Pt2Te3S (P-3m1) | HSE06+D3(BJ) (remark: doubtful: the cell and its end members may not have kept one structure) | energy relative to the composition-weighted average of PtS2 and PtTe2 in their P-3m1 forms 72.49 meV atom⁻¹